Relaxed structures from a DFT study of NiCp2 adsorbed on Si(100)-(2×1), with one H on each dimer atom

They can include metastable forms and reference structures, such as a clean host or a free molecule. Learned potentials proposed many of the starting structures, and made any amorphous part.

A slab (C10H34NiSi56, net moment 2 μB), relaxed in r2SCAN+rVV10 with the first 32 atoms held:
101
Lattice="10.8715 0 0 0 10.8715 0 0 0 31" pbc="T T F"
H 0.806 0.806 5.006
H 6.239 0.804 5
H 1.912 1.912 5.006
H 7.35 1.914 5
H 3.524 3.524 5.006
H 8.957 3.522 5
H 4.63 4.63 5.006
H 10.068 4.632 5
H 0.804 6.239 5
H 6.242 6.242 5.006
H 7.348 7.348 5.006
H 1.914 7.35 5
H 3.522 8.957 5
H 8.959 8.959 5.006
H 4.632 10.068 5
H 10.066 10.066 5.006
Si 0 0 5.928
Si 5.436 0 5.928
Si 2.718 2.718 5.928
Si 8.154 2.718 5.928
Si 0 5.436 5.928
Si 5.436 5.436 5.928
Si 2.718 8.154 5.928
Si 8.154 8.154 5.928
Si 4.077 1.359 7.287
Si 9.513 1.359 7.287
Si 1.359 4.077 7.287
Si 6.795 4.077 7.287
Si 4.077 6.795 7.287
Si 9.513 6.795 7.287
Si 1.359 9.513 7.287
Si 6.795 9.513 7.287
Si 8.13 0.023 8.644
Si 5.458 2.695 8.644
Si 10.848 2.742 8.643
Si 8.177 5.413 8.643
Si 2.694 5.46 8.644
Si 0.023 8.13 8.644
Si 5.412 8.178 8.643
Si 2.741 10.849 8.643
Si 1.358 1.359 9.916
Si 4.074 4.077 9.918
Si 6.794 6.795 9.916
Si 9.512 9.511 9.918
Si 6.794 1.359 10.084
Si 9.512 4.078 10.084
Si 1.358 6.794 10.086
Si 4.075 9.512 10.084
Si 0 0 11.231
Si 2.716 2.718 11.233
Si 5.435 5.437 11.231
Si 8.152 8.153 11.233
Si 5.434 0 11.484
Si 8.153 2.719 11.483
Si 10.87 5.436 11.488
Si 2.717 8.154 11.486
Si 9.588 1.283 12.721
Si 3.998 1.434 12.725
Si 1.433 3.998 12.728
Si 6.717 4.154 12.722
Si 4.154 6.719 12.725
Si 9.431 6.87 12.728
Si 6.868 9.435 12.724
Si 1.282 9.591 12.726
Si 2.21 0.508 13.947
Si 0.503 2.207 13.946
Si 4.93 3.223 13.94
Si 3.228 4.925 13.938
Si 7.64 5.941 13.947
Si 5.942 7.648 13.947
Si 10.358 8.667 13.938
Si 8.656 10.368 13.94
H 2.592 0.132 15.341
H 0.114 2.578 15.339
H 5.306 2.849 15.337
H 2.854 5.304 15.331
H 8.011 5.553 15.339
H 5.565 8.03 15.34
H 10.735 8.294 15.332
H 8.282 10.744 15.336
H 0.071 5.538 15.518
H 2.615 8.087 15.626
C 0.042 5.506 16.598
C 2.598 8.066 16.706
H 1.584 3.969 17.097
H 9.376 7.045 17.106
H 4.115 6.503 17.201
H 1.034 9.578 17.214
C 0.841 4.677 17.431
C 10.086 6.302 17.436
C 3.39 7.229 17.538
C 1.762 8.854 17.544
Ni 1.295 6.756 17.845
C 0.508 4.961 18.782
C 10.374 5.965 18.785
C 3.043 7.498 18.889
C 2.038 8.502 18.893
H 0.955 4.508 19.653
H 9.923 6.409 19.659
H 3.458 7.011 19.758
H 1.553 8.912 19.766
